DFT results

Fe5CoNi (Cm), -4.5% biaxial strain in the (100) plane by DFT-PBEsol -> calculated E_g 0.00 eV